First-principles data

Tl3NbS2Se2 (space group Fmm2), neutral S monovacancy (V_{S}), supercell of 32 atoms / PBE0 / computed highest occupied to lowest unoccupied eigenvalue gap 1.837 eV / total spin moment per cell 2 μ_B / maximum spin magnetic moment on a single atom 1.355 μ_B
PbSi3 (space group R3m), As atom occupying a Si lattice site (As_{Si}) (next to 3 Pb and 1 Si), with 4.76% arsenic / SCAN (remark: doubtful) / DOS within ~0.4 eV of E_F 0.170 states/eV per atom